{"compound": "IrCuAl4(100) surface", "space_group": "I422, no. 97", "system": "12.1 Å film", "method": "r2SCAN", "density of states within about 0.2 eV of the Fermi level [states/eV per atom]": 0.367}
{"compound": "titanium monosulfide(10-10) surface", "space_group": "P63/mmc, no. 194", "system": "13.8 Å film", "method": "PBEsol", "density of states within about 0.2 eV of the Fermi level [states/eV per atom]": 0.854}
{"compound": "YCo2Ge2(100) surface", "space_group": "I4/mmm, no. 139", "system": "5.9 Å film", "method": "PBEsol", "density of states within about 0.2 eV of the Fermi level [states/eV per atom]": 0.916}
{"compound": "cadmium oxide(001) surface", "space_group": "Fm-3m, no. 225", "system": "11.6 Å film", "method": "PW91", "density of states within about 0.2 eV of the Fermi level [states/eV per atom]": 0.049}
{"compound": "FeCoSeTe", "space_group": "Pmm2, no. 25", "system": "isolated sheet, 1 layer", "method": "LDA", "density of states within about 0.2 eV of the Fermi level [states/eV per atom]": 0.483}
{"compound": "CoAgCu", "space_group": "I4mm", "system": "(110) surface, 3.7 Å film", "method": "PW91", "density of states within about 0.2 eV of the Fermi level [states/eV per atom]": 0.639, "spin polarisation near the Fermi level [%]": -56.75, "largest spin moment on one atom [μB]": 1.854}
{"compound": "MoGaSi", "space_group": "P3212", "method": "RPBE", "density of states within about 0.2 eV of the Fermi level [states/eV per atom]": 0.515}
{"compound": "C16 Zr2Ni", "space_group": "I4/mcm, no. 140", "method": "r2SCAN", "density of states within about 0.2 eV of the Fermi level [states/eV per atom]": 0.956}
{"compound": "rock-salt indium nitride(110) surface", "space_group": "Fm-3m, no. 225", "system": "8.2 Å film", "method": "PBEsol", "density of states within about 0.2 eV of the Fermi level [states/eV per atom]": 0.245}
{"compound": "Ni3Sn2Sb2(001) surface", "space_group": "C2/m, no. 12", "system": "10.4 Å film", "method": "PBE", "density of states within about 0.2 eV of the Fermi level [states/eV per atom]": 0.538}
{"compound": "ZnGeSb2", "space_group": "P-4m2, no. 115", "system": "isolated sheet, 3 layers", "method": "rev-vdW-DF2", "density of states within about 0.2 eV of the Fermi level [states/eV per atom]": 0.358}
{"compound": "beta-diniobium nitride(10-10) surface", "space_group": "P-31m, no. 162", "system": "9.1 Å film", "method": "revPBE", "density of states within about 0.2 eV of the Fermi level [states/eV per atom]": 0.709}
{"compound": "C40 tantalum disilicide(0001) surface", "system": "10.9 Å film", "method": "LDA", "density of states within about 0.2 eV of the Fermi level [states/eV per atom]": 0.692}
{"compound": "tantalum nitride(10-11) surface", "space_group": "P-62m, no. 189", "system": "4.9 Å film", "method": "PBEsol", "density of states within about 0.2 eV of the Fermi level [states/eV per atom]": 0.319}
{"compound": "Fe2Co2PtNi(010) surface", "space_group": "Amm2, no. 38", "system": "3.6 Å film", "method": "r2SCAN", "density of states within about 0.2 eV of the Fermi level [states/eV per atom]": 0.813, "spin polarisation near the Fermi level [%]": -66.29, "largest spin moment on one atom [μB]": 3.142}
{"compound": "CoPd2Ni3", "space_group": "Amm2", "system": "(010) surface, 3.7 Å film", "method": "WC", "density of states within about 0.2 eV of the Fermi level [states/eV per atom]": 1.570, "spin polarisation near the Fermi level [%]": -76.77, "largest spin moment on one atom [μB]": 2.083}
{"compound": "ZrSnSe4", "space_group": "P2/m, no. 10", "system": "isolated sheet, 1 layer", "method": "LDA", "density of states within about 0.2 eV of the Fermi level [states/eV per atom]": 0.216}
{"compound": "Ni3In2Sb2", "space_group": "C2/m", "system": "(001) surface, 15.4 Å film", "method": "PBE", "density of states within about 0.2 eV of the Fermi level [states/eV per atom]": 0.575}
{"compound": "LaYC2I2", "space_group": "Cm, no. 8", "method": "WC", "density of states within about 0.2 eV of the Fermi level [states/eV per atom]": 0.282}
{"compound": "IrNiGe2(100) surface", "space_group": "Pmn21, no. 31", "system": "3.6 Å film", "method": "r2SCAN", "density of states within about 0.2 eV of the Fermi level [states/eV per atom]": 0.690}
{"compound": "InAu3O2", "space_group": "R-3m, no. 166", "method": "PBEsol", "density of states within about 0.2 eV of the Fermi level [states/eV per atom]": 0.040}
{"compound": "ZrNbN2(11-20) surface", "space_group": "P-6m2, no. 187", "system": "7.6 Å film", "method": "PBEsol", "density of states within about 0.2 eV of the Fermi level [states/eV per atom]": 0.641}
{"compound": "Ag2NiSn(100) surface", "space_group": "P4/nmm, no. 129", "system": "8.4 Å film", "method": "WC", "density of states within about 0.2 eV of the Fermi level [states/eV per atom]": 0.453}
{"compound": "RhPtPb4", "space_group": "Cmme", "system": "(110) surface, 10.1 Å film", "method": "PBEsol", "density of states within about 0.2 eV of the Fermi level [states/eV per atom]": 0.706}